| crystal | symmetry | case | theory | remark | ionization potential [eV] |
|---|---|---|---|---|---|
| Bi$_{2}$SSe$_{2}$ | - | neutral Se monovacancy (6-fold site) in a sheet, simulation box of 35 atoms | r2SCAN | doubtful | 5.79 |
| scandium oxybromide | - | Sc-site Ti in a sheet, 1-in-8 replacement | HSEsol | - | 6.50 |
| Ga$_{2}$Al$_{2}$PSb$_{3}$(010) slab | Cm | film thickness 10.5 Å | PBEsol | - | 4.83 |
| YNbIr$_{2}$Sb$_{2}$(100) slab | Pmn2$_{1}$ | film thickness 8.9 Å | rVV10 | - | 4.23 |
| LaH$_{2}$I | P$\bar{3}$m1 | two-dimensional (2D) nanosheet, 1-layer | PBEsol+D3 | - | 5.70 |
| In2GaP2Sb | Cm | (010) surface, 4.2 Å film | optB88-vdW | - | 5.35 |
| In$_{4}$S$_{5}$Br | - | two-dimensional (2D) nanosheet, two widely spaced dopants | WC | doubtful | 4.57 |
| La$_{2}$PbI$_{2}$ | R$\bar{3}$m | two-dimensional (2D) nanosheet, 1-layer | r2SCAN+rVV10+SOC | - | 4.24 |
| MgZn$_{2}$WN$_{4}$(100) slab | I$\bar{4}$2m | film thickness 4.7 Å | HSE06 | - | 6.02 |
| LaAs2 | P21/c | (001) surface, 20.3 Å film | BLYP | - | 3.31 |
| ordered Hg$_{0.5}$Mg$_{0.5}$Te(11$\bar{2}$0) slab | R3m | film thickness 9.2 Å | PBEsol | - | 5.38 |
| La$_{2}$ZnVO$_{6}$(11$\bar{2}$0) slab | R$\bar{3}$ | film thickness 5.6 Å | r2SCAN+D3(BJ) | - | 3.81 |
| Mg$_{2}$AgInSe$_{4}$(010) slab | Cm | film thickness 6.4 Å | PBEsol | - | 5.21 |
| TiMo$_{4}$S$_{8}$Se$_{2}$ | Cm | two-dimensional (2D) nanosheet, 1-layer | HSE03 | doubtful | 5.93 |
| Rb$_{2}$NaMnF$_{6}$ | - | (100)-oriented film, roughly 12 Å in thickness, outermost F sites occupied by H | r2SCAN | - | 4.25 |
| CdSnBi$_{2}$(110) slab | I$\bar{4}$2d | film thickness 4.7 Å | mBEEF | - | 4.83 |
| WMoSSe$_{3}$ | Pmc2$_{1}$ | two-dimensional (2D) nanosheet, number of layers: 2 | r2SCAN | doubtful | 5.64 |
| ordered In$_{0.5}$Al$_{0.5}$N(010) slab | Pna2$_{1}$ | film thickness 10.0 Å | TPSS | - | 5.47 |
| SrTe | P63/mmc | (10-10) surface, 11.9 Å film | vdW-DF2 | - | 5.09 |
| Ru$_{2}$IrO$_{6}$(10$\bar{1}$1) slab | P$\bar{3}$m1 | film thickness 11.2 Å | HSE06 | - | 6.64 |
| ordered CdSe$_{0.5}$Te$_{0.5}$(100) slab | P4/nmm | film thickness 4.2 Å | PBEsol | - | 4.66 |
| ScGaAl$_{2}$O$_{6}$(10$\bar{1}$0) slab | P$\bar{3}$m1 | film thickness 8.2 Å | vdW-DF2 | - | 6.47 |
| Rb$_{2}$AgVSe$_{4}$(100) slab | Fddd | film thickness 4.4 Å | HISS | - | 5.19 |
| ordered Mg$_{0.5}$Hg$_{0.5}$I | - | (11$\bar{2}$0)-oriented film, around 8 Å in thickness, indices relative to the ordered structure's axes | HSE06+D3(BJ) | - | 5.28 |